Computed values

Task: estimate the HSE06 on r2SCAN geometries result for the 60 Zn atoms in amorphous Ga-Zn-O with Ga:Zn = 1:5 (pristine structure from quench run 6) (remark: such values missed their lab check; a learned potential made the glass).
Answer: absolute zinc-67 quadrupolar coupling C_Q averaged over all zinc atoms 21.7 MHz, mean absolute ⁶⁷Zn quadrupolar coupling constant C_Q over the 55 sites coordinated by 4 O atoms 21.9 MHz and mean absolute ⁶⁷Zn quadrupolar coupling constant C_Q over the 5 sites coordinated by 5 O atoms 19.1 MHz